Simulation summary

MoO2F2* + Al* → MoO2F* + AlF* on Mo(110); r2SCAN+rVV10//rev-vdW-DF2 (remark: the same calculation in rev-vdW-DF2 missed its lab check); activation barrier from reactants adsorbed at infinite separation 0.10 eV
the reaction CH3C(C)C(CH)(CH3)O* + O* → CH3C(C)C(C)(CH3)O* + OH* on Ru(0001); optB88-vdW//rev-vdW-DF2 (remark: the same calculation in rev-vdW-DF2 missed its lab check); activation barrier from reactants adsorbed at infinite separation 1.53 eV